| compound | symmetry | method | states at Fermi level with spin-orbit coupling [per eV per atom] |
|---|---|---|---|
| NiTeSe₂ | R3̄m | r²SCAN | 0.53 |